1. ordered SnS₁.₂₅Se₀.₇₅ (space group Pm), ordered, space group Pm, 46% unlike pairs: r2SCAN+D3(BJ) calculated density 4.959 g/cc, average nearest-neighbor distance ⟨d_NN⟩ 2.604 Å, a-axis lattice constant 6.438 Å, lattice parameter b 3.724 Å, c lattice constant 12.18 Å, conventional-cell β 90.34 deg
2. cubic strontium titanium trioxide, +1.6% isotropic strain within the (001) plane: PBE calculated density 4.867 g/cc, average nearest-neighbor distance ⟨d_NN⟩ 2.141 Å, minimum distance from Ti to its nearest neighbors 1.952 Å, longest center-to-vertex distance in the Ti coordination polyhedron 2.002 Å, strain perpendicular to the (001) plane -0.944 % [measured: unstrained SrTiO3 (perovskite, Pm-3m): density = 5.12 g/cm³ (from unit-cell volume)]
3. ordered In₀.₄Ga₀.₂Al₀.₄N (space group Cm): PBE calculated density 5.487 g/cc, average nearest-neighbor distance ⟨d_NN⟩ 1.969 Å, a-axis lattice constant 17.18 Å, lattice parameter b 3.294 Å, c lattice constant 4.706 Å, conventional-cell β 105.9 deg
4. SnTiMoTe6 (space group Cm): rev-vdW-DF2 calculated density 6.924 g/cc, average nearest-neighbor distance ⟨d_NN⟩ 2.781 Å, a-axis lattice constant 14.70 Å, lattice parameter b 3.733 Å, c lattice constant 9.225 Å, conventional-cell β 103.0 deg
5. columbite-type tin(IV) oxide, P = 8 GPa: PBE calculated density 7.064 g/cc, average nearest-neighbor distance ⟨d_NN⟩ 2.033 Å, average distance from the Sn site to its 7 nearest neighbors 2.238 Å [measured: SnO2 (cassiterite, P42/mnm) at ambient pressure: density = 6.992 g/cm³ (299 K, X-ray diffraction)]
6. Mn₂NAs (space group P6̄m2): PBEsol calculated density 7.963 g/cc, average nearest-neighbor distance ⟨d_NN⟩ 2.119 Å, a-axis lattice constant 2.819 Å, c lattice constant 6.026 Å, average distance from the N site to its 6 nearest neighbors 2.006 Å
7. yttrium cobalt nickel oxide (Y₂CoNiO₆) (space group P4mm): PBEsol calculated density 6.269 g/cc, average nearest-neighbor distance ⟨d_NN⟩ 1.949 Å, a-axis lattice constant 3.658 Å, c lattice constant 7.749 Å, average distance from the Y site to its first coordination shell 2.433 Å
8. HfMoSe₂Te₂ (space group P2/m): rVV10 calculated density 7.360 g/cc, average nearest-neighbor distance ⟨d_NN⟩ 2.706 Å, a-axis lattice constant 6.381 Å, lattice parameter b 3.677 Å, c lattice constant 6.622 Å, conventional-cell β 93.10 deg